{"compound": "LaTaO4", "space_group": "Cmc21", "system": "+1.5% biaxial strain in the (100) plane", "method": "hybrid DFT (HSE06)", "longest La bond length in the first coordination shell [Å]": 3.049, "out-of-plane strain normal to (100) [%]": -0.700}
{"compound": "orthorhombic LaMn₂Ge₂N", "space_group": "Cmmm", "system": "(001) plane strained biaxially by +1%", "method": "DFT (PBEsol)", "longest La bond length in the first coordination shell [Å]": 3.403, "out-of-plane strain normal to (001) [%]": -0.654}
{"compound": "monoclinic La₆Sb₃Se₂S", "space_group": "C2/m", "system": "uniaxial [010] strain of -3%", "method": "DFT (r2SCAN)", "longest La bond length in the first coordination shell [Å]": 3.230, "average lateral strain [%]": 0.309}
{"compound": "orthorhombic La-Cu-In compound La₄CuIn₃", "space_group": "Pmm2", "system": "uniaxial [010] strain of -1%", "method": "DFT (r2SCAN)", "longest La bond length in the first coordination shell [Å]": 3.980, "average lateral strain [%]": 0.367}
{"compound": "orthorhombic LaGaO₃", "method": "DFT (PBEsol)", "longest La bond length in the first coordination shell [Å]": 2.784}